Formula & Case & Theory & Remark & Result \\
\hline
bare TiN(100) & reaction MoCl5 → MoCl4* + Cl* at a full inhibitor layer of phenol (bound by phenol → C6H5O* + ½ H2; 5.6 per nm²), 1.78 nm² cell, gas at 10 Pa & transition-state theory on rev-vdW-DF2//r²SCAN+rVV10 & not checked against measurements; from a constrained structure, not a true saddle; its electronic state is in doubt; the adsorbed precursor is ionized, so this holds only at about one per cell; the top may be a constrained point on the way into the layer; with estimated vibrations & Arrhenius activation energy of the reaction from the adsorbed state (400 °C) 5.20 eV; log10 of the rate constant of the reaction from the adsorbed state in s⁻¹ (400 °C) -28.1 \\
clean (0001) surface of ruthenium & reaction [C5H14NSi]* + Ru(EtCp)2 → EtCp* + [C5H14NSi]Ru(EtCp)* (Ru(EtCp)2 = bis(ethylcyclopentadienyl)ruthenium) at a full inhibitor layer of (dimethylamino)trimethylsilane (bound by SiMe3(NMe2) → SiC5H14N* + ½ H2; 1.9 per nm²), 1.57 nm² periodic slab, gas held at 10 Pa & transition-state theory on r²SCAN+rVV10 & not checked against measurements; from a constrained structure, not a true saddle; with estimated vibrations & log10 of the rate constant of the reaction from the adsorbed state in s⁻¹ (250 °C) -32.6 \\
bare Cu(111) & dicarbonyl(cyclopentadienyl)(ethyl)ruthenium adsorbed on a full inhibitor layer of butanethiol (bound by BuSH → C4H9S* + ½ H2; 6.1 per nm²), 1.48 nm² cell & optB88-vdW//r²SCAN+rVV10 & not checked against measurements & molecular adsorption energy (negative if bound) -0.54 eV \\
clean (0001) surface of cobalt & reaction CoCp(CO)2 → Co(CO)2* + C5H5* (CoCp(CO)2 = dicarbonyl(cyclopentadienyl)cobalt), simulation cell cross-section 0.84 nm² & RPBE//r²SCAN+rVV10 & not checked against measurements; a structure isn't fully relaxed; other bonds change too & reaction energy (from the separated reactants to the adsorbed products) -0.09 eV \\
Si(100)-(2×1) surface with one NH$_2$ and one H per dimer and all NH$_2$ groups aligned on one side of the row & HfCl4 adsorbed, simulation cell cross-section 1.18 nm² & rev-vdW-DF2//r²SCAN+rVV10 & not checked against measurements & molecular adsorption energy (negative if bound) -1.60 eV \\
amorphous MoO$_3$ with an OH density of 4.1 nm⁻², as a model of native Mo oxide & reaction O-H* + Ru(cymene)(chd) → O-Ru(chd)(cymene·H)* (Ru(cymene)(chd) = (1,3-cyclohexadiene)(p-cymene)ruthenium), 1.46 nm² periodic slab, gas held at 10 Pa & transition-state theory on rev-vdW-DF2//r²SCAN+rVV10 & this method missed its lab check on sticking probabilities; a lower path may exist; a spin crossing wasn't calculated; a structure isn't fully relaxed; its electronic state is in doubt; one patch of a glass that a learned potential made; with estimated vibrations & log10 of the rate constant of the reaction from the adsorbed state in s⁻¹ (250 °C) -3.3 \\
amorphous HfO2 with 6.7 OH per nm² & Hf(NO3)4 adsorbed on a full inhibitor layer of butanethiol (bound by BuSH + OH* → C4H9S* + H2O; 3.3 per nm²), less one molecule per cell,, 1.19 nm² cell & r²SCAN+rVV10 & not checked against measurements; one patch of a glass that a learned potential made & molecular adsorption energy (negative if bound) -1.74 eV \\
clean (110) surface of tungsten & isopropoxodimethylaluminium adsorbed on a full inhibitor layer of butanethiol (bound by BuSH → C4H9S* + ½ H2; 6.1 per nm²), less one molecule per cell,, simulation cell cross-section 1.48 nm² & transition-state theory on optB88-vdW//r²SCAN+rVV10 & not checked against measurements; the reference layer relaxed to a lower form; with estimated vibrations & log10 of the rate constant of molecular desorption in s⁻¹ (150 °C) 10.0; log10 of the rate constant of molecular desorption in s⁻¹ (250 °C) 11.4; log10 of the rate constant of molecular desorption in s⁻¹ (350 °C) 12.4 \\
bare Mo(110) & reaction MoO2Cl2 → MoO2Cl* + Cl* at a full inhibitor layer of tris(dimethylamino)(methyl)silane (bound by SiMe(NMe2)3 → SiC5H15N2* + C2H6N*; 1.3 per nm²), less one molecule per cell,, 1.54 nm² cell, gas at 10 Pa & transition-state theory on r²SCAN+rVV10 & not checked against measurements; an upper limit; with estimated vibrations & log10 of the reaction probability per collision (400 °C) 0.0 \\
low-cristobalite SiO$_2$(101) carrying 4.9 surface-bound OCH$_3$ species per nm² & HfCl4 adsorbed, simulation cell cross-section 1.63 nm² & HSE06-D3(BJ)//r²SCAN+rVV10 & not checked against measurements & molecular adsorption energy (negative if bound) -1.06 eV \\
β-Si3N4(0001) with 6.0 OH and 6.0 NH per nm² & reaction O-H* + Ru(C6H6)(chd) → O-Ru(C6H6)(chd·H)* (Ru(C6H6)(chd) = (benzene)(1,3-cyclohexadiene)ruthenium), 1.50 nm² cell & ωB97M-V//r²SCAN+rVV10 & r2SCAN+rVV10 missed its lab check on barriers; a lower path may exist; the saddle may be that of another motion; the slab has a lower form & activation barrier (from the adsorbed state) 0.83 eV; transition-state energy (relative to the separated reactants) -0.04 eV \\
amorphous Al$_2$O$_3$ with 7.2 OH/nm² & reaction C5H7O2* + H2O → Hacac + OH* at a full inhibitor layer of acetylacetone (enol) (bound by Hacac + OH* → C5H7O2* + H2O; 3.6 per nm²), simulation cell cross-section 1.11 nm² & HSE06-D3(BJ)//r²SCAN+rVV10 & r2SCAN+rVV10 missed its lab check on layers' densities and losses; one patch of a glass that a learned potential made; the slab has a lower form & reaction energy (from the separated reactants to the separated products) 0.15 eV \\
clean (111) surface of iridium & reaction Ru(EtCp)2 → Ru(EtCp)* + EtCp* (Ru(EtCp)2 = bis(ethylcyclopentadienyl)ruthenium) at a full inhibitor layer of (dimethylamino)trimethylsilane (bound by SiMe3(NMe2) → SiC5H14N* + ½ H2; 1.9 per nm²), 1.59 nm² periodic slab, gas held at 10 Pa & transition-state theory on optB88-vdW//r²SCAN+rVV10 & not checked against measurements; a higher saddle may lie on the way; from a constrained structure, not a true saddle; the inhibitors move aside, over an unknown barrier; the top may be a constrained point on the way into the layer; with estimated vibrations & log10 of the rate constant of the reaction from the adsorbed state in s⁻¹ (250 °C) -13.1 \\